Calculated properties

formula  functional  remark  thermochemical threshold energy at 0 K [eV]
the gas-phase dissociative ionization e⁻ + VOCl → VCl⁺ + O + 2 e⁻  ωB97M-V//ωB97X-D3(BJ)  not checked against measurements; unsure, as CCSD(T) disagrees  13.70